{"compound": "Ba2Cu2Cr2TeS5", "space_group": "Pm", "method": "PBEsol+DMFT", "theoretical band gap [eV]": 0.78}
{"compound": "MnRu2As", "space_group": "#123", "system": "parallel spin alignment", "method": "DFT (PBEsol)", "lattice constant a [Å]": 4.162, "lattice constant c [Å]": 3.069, "density [g/cm³]": 10.37, "mean distance to the nearest neighbour [Å]": 2.585}
{"compound": "MnBPb", "space_group": "#11", "system": "moments alternating up-down-up-down", "method": "optB86b-vdW+SOC", "net magnetic moment [μB per atom]": 0.00}
{"compound": "RuCu2", "space_group": "Cmcm", "method": "DFT (PBEsol)", "density of states within about 0.2 eV of the Fermi level [states/eV per atom]": 1.000, "shear modulus (Hill average) [GPa]": 62.32, "Young's modulus (Hill average) [GPa]": 169.8, "Poisson's ratio (Hill average)": 0.362, "longitudinal speed of sound in a polycrystal [km/s]": 5.288, "transverse speed of sound in a polycrystal [km/s]": 2.457}
{"compound": "Zr3MoC4", "space_group": "I4/mmm", "method": "HSE06 hybrid DFT", "formation energy [eV per atom]": -0.69}
{"compound": "WRh2Co", "space_group": "Ama2", "method": "HSE12", "remark": "doubtful", "volume [Å³ per atom]": 13.5}
{"compound": "SnClI", "space_group": "#62", "system": "under uniaxial strain of +1% in the [010] direction", "method": "rev-vdW-DF2", "energy relative to the unstrained cell [meV/atom]": 0.233, "uniaxial stress, positive in tension [GPa]": 0.245}
{"compound": "SnGe11", "space_group": "C222", "method": "PET-OMat-S (machine-learned potential)", "formation energy [eV per atom]": 0.02}
{"compound": "Fe2Mn", "space_group": "#12", "system": "+3% strain along the [010] axis, no transverse cell relaxation", "method": "DFT (PBEsol)", "density of states within about 0.4 eV of the Fermi level [states/eV per atom]": 1.193, "largest spin moment on one atom [μB]": 1.529, "energy relative to the unstrained cell [meV/atom]": 10.88, "uniaxial stress, positive in tension [GPa]": 10.95}
{"compound": "Mo3Pt2", "space_group": "P63/mmc", "method": "rMS-RPBEl", "density of states within about 0.2 eV of the Fermi level [states/eV per atom]": 1.195}
{"compound": "BaPbTi2O6", "space_group": "#38", "system": "under 10 GPa", "method": "DFT (PBEsol)", "lowest optical phonon at the zone centre (negative if imaginary) [cm⁻¹]": 33.99, "mean electronic relative permittivity": 7.307, "long-wavelength refractive index (mean over directions)": 2.703}
{"compound": "B2 PdCu", "space_group": "#221", "method": "DFT (PBEsol)", "elastic constant C44 [GPa]": 105.7, "Poisson's ratio (Hill average)": 0.368}